r2SCAN run on ZrAs₂O₇ (space group P2₁/c), neutral O vacancy (VO), μ_O at the O-rich limit finished: defect formation energy = 2.37 eV